Simulation summary

crystal, symmetry, measured, method, density [g/cm³]
Cu2Te, Fm-3m, Cu2Te (phase not stated): density 7.27 g/cm³, r2SCAN+D4, 7.50